TiSe, (11-20) film, about 8 Å thick; MS1; electronic DOS in a window of about ±0.2 eV centered on the Fermi energy: 0.598 states/eV per atom
CaPtP (P-6m2, hexagonal); HSE; electronic DOS in a window of about ±0.2 eV centered on the Fermi energy: 0.314 states/eV per atom; average band velocity magnitude at EF: 8.703 10⁵ m/s
KRh2P2(100) (I4/mmm, tetragonal), 5.8 Å film; r²SCAN; electronic DOS in a window of about ±0.2 eV centered on the Fermi energy: 0.694 states/eV per atom
Hf4ZnGa(101) (P4/mcc, tetragonal), 8.1 Å film; rev-vdW-DF2; electronic DOS in a window of about ±0.2 eV centered on the Fermi energy: 1.110 states/eV per atom
Ti2NbSn(110) (Ama2, orthorhombic), 10.7 Å film; GGA-PBEsol; electronic DOS in a window of about ±0.2 eV centered on the Fermi energy: 1.343 states/eV per atom
VIrGa (P-62m, hexagonal); r²SCAN+rVV10; electronic DOS in a window of about ±0.2 eV centered on the Fermi energy: 0.474 states/eV per atom
Ta3NbMo2(110) (P4/mmm, tetragonal), 9.1 Å film; SG4; electronic DOS in a window of about ±0.2 eV centered on the Fermi energy: 0.986 states/eV per atom
HfWN(11-20) (P3m1, trigonal), 4.7 Å film; HSE12s+SOC; electronic DOS in a window of about ±0.2 eV centered on the Fermi energy: 0.332 states/eV per atom
Sc5PdNi4 (P4/mmm); GGA-PBEsol; electronic DOS in a window of about ±0.2 eV centered on the Fermi energy: 0.671 states/eV per atom
HfCuZn(11-20) (P-6m2, hexagonal), 10.7 Å film; r²SCAN+SOC; electronic DOS in a window of about ±0.2 eV centered on the Fermi energy: 0.758 states/eV per atom
LaCu2P2, (10-11)-oriented film, about 12 Å thick (on the ordered crystal's own axes), with Zr for the outermost La; GGA-PBEsol; electronic DOS in a window of about ±0.2 eV centered on the Fermi energy: 0.449 states/eV per atom
NdTe3 (Cmcm), sheet, 1 layer; LDA+U (remark: doubtful); electronic DOS in a window of about ±0.2 eV centered on the Fermi energy: 0.276 states/eV per atom
Rh2AgZn3 (P4/mmm, tetragonal); r²SCAN+SOC; electronic DOS in a window of about ±0.2 eV centered on the Fermi energy: 0.242 states/eV per atom
SrMgGaGe2 (I-4m2, tetragonal); GGA-PBEsol; electronic DOS in a window of about ±0.2 eV centered on the Fermi energy: 0.320 states/eV per atom; Voigt–Reuss–Hill shear modulus: 21.73 GPa; Young's modulus (Voigt–Reuss–Hill average): 57.23 GPa; elastic constant C11: 87.18 GPa; elastic constant C12: 30.16 GPa; elastic constant C13: 37.88 GPa
Sc2ZrO(10-10) (P6_3/mmc, hexagonal), 8.2 Å film; vdW-DF3-opt1; electronic DOS in a window of about ±0.2 eV centered on the Fermi energy: 1.181 states/eV per atom
Ca3Co4Ga2 (C2/m, monoclinic); HSE; electronic DOS in a window of about ±0.2 eV centered on the Fermi energy: 0.316 states/eV per atom; degree of spin polarisation around EF: 28.58 %; largest atomic spin magnetic moment: 1.875 Bohr magnetons